DFT results

an ordered ScSe0.8S0.2(001) slab (I4/m) was studied in DFT (PBEsol), where its E_vac − E_F equals 3.2 eV.
Within r2SCAN meta-GGA, a Pt8Si2B(511) slab (C2/m) is found to have an E_vac − E_F of 5.1 eV.
a Ca3Pd2Zn9(031) slab (Immm) was studied in r2SCAN meta-GGA, where its E_vac − E_F equals 3.3 eV.
Within r2SCAN meta-GGA, a WSi(210) slab (P2_13) is found to have an E_vac − E_F of 4.7 eV.